Simulation summary

formula	space group	system	method	remark	result
CrGeWO6	P42nm	at 600 K	r2SCAN+U	-	lattice thermal conductivity within one 100 nm grain (a) 6.9 W/(m K); lattice thermal conductivity within one 100 nm grain (b) 6.9 W/(m K); lattice thermal conductivity within one 100 nm grain (c) 6.3 W/(m K)
Ba$_4$In$_6$O$_{13}$	Iba2, #45	-	r2SCAN with spin–orbit coupling	The undoped crystal's own electrons and holes change the coefficient by 10 μV/K or more up to 10¹⁸ per cm³ at 900 K, and the second set's often at heavier doping and lower temperature too. Those values hang on the gap, and on giving electrons and holes the same relaxation time. r2SCAN usually makes a gap too narrow. HSE06 gives these bands a gap of 1.65 eV	undoped conductivity over relaxation time (a, 600 K) 0.00092 ×10¹⁸ per Ω m s; undoped conductivity over relaxation time (a, 900 K) 0.026 ×10¹⁸ per Ω m s; undoped conductivity over relaxation time (b, 600 K) 0.00054 ×10¹⁸ per Ω m s; undoped conductivity over relaxation time (b, 900 K) 0.015 ×10¹⁸ per Ω m s; undoped conductivity over relaxation time (c, 600 K) 0.0010 ×10¹⁸ per Ω m s; undoped conductivity over relaxation time (c, 900 K) 0.029 ×10¹⁸ per Ω m s
Ba2La(CO3)3F	P21/m	-	r2SCAN meta-GGA	-	strongest Raman line 254 cm-1; strongest Raman line percent of area 12; strongest Raman line efficiency 27 ×10⁻⁹ per cm per sr; total Raman efficiency 220 ×10⁻⁹ per cm per sr; mean electronic permittivity 2.93
BiTeO4	C2	electrons	r2SCAN with spin–orbit coupling	-	highest power factor over relaxation time (with a coefficient of at least 100 microvolt per K, 300 K) 8.1 ×10¹⁰ W/(m K² s)
AgCd$_2$GaS$_4$	Pmn2$_1$, #31	p-type conduction	HSE06 with spin–orbit coupling	-	highest power factor over relaxation time (with a coefficient of at least 100 microvolt per K, 300 K) 8.6 ×10¹⁰ W/(m K² s)
wolframite-type MgWO$_4$	P2/c, #13	300 K	r2SCAN meta-GGA	-	lattice thermal conductivity (a) 6.9 W/(m K); lattice thermal conductivity (b) 5.3 W/(m K); lattice thermal conductivity (c) 10 W/(m K)
Cu$_4$HfTe$_4$	I$\bar{4}$2m, #121	-	HSE06 with spin–orbit coupling	-	undoped conductivity over relaxation time (a, 900 K) 7e-05 ×10¹⁸ per Ω m s; undoped conductivity over relaxation time (c, 900 K) 9e-05 ×10¹⁸ per Ω m s
LiDyP$_4$O$_{12}$	C2/c, #15	600 K	r2SCAN meta-GGA	-	lattice thermal conductivity within one 100 nm grain (a) 1.6 W/(m K); lattice thermal conductivity within one 100 nm grain (b) 1.7 W/(m K); lattice thermal conductivity within one 100 nm grain (c) 1.4 W/(m K)
EuAl$_2$Se$_4$	Cccm, #66	300 K	r2SCAN+rVV10	-	lattice thermal conductivity 2.4 W/(m K); isotopically pure lattice thermal conductivity 2.5 W/(m K); lattice thermal conductivity in 100 nm grains 1.8 W/(m K); lattice thermal diffusivity 1.6 mm²/s; isochoric heat capacity 1.47 MJ/(m³ K); heat capacity weighted anharmonic linewidth percent of frequency 1.4
YNiF$_5$	C2/c, #15	-	HSE06 hybrid DFT	-	electronic permittivity 2.18; refractive index 1.48; birefringence 0.022; reflectance below the gap 0.037; electronic polarisability 6.73 Å³ per formula unit
BiNi2ScO6	R3	-	r2SCAN+U and HSE06	-	largest shear thickness coupling k2 1.3 %; largest clamped film e31f 0.61 C/m²; largest harvesting figure 3.2 GPa
Zn3O(SO4)2	P21/m	electrons	HSE06 with spin–orbit coupling	-	Seebeck coefficient at 600 K (doping 1e+18 per cm³) -483 μV/K; Seebeck coefficient at 600 K (doping 1e+19 per cm³) -288 μV/K; Seebeck coefficient at 600 K (doping 1e+20 per cm³) -116 μV/K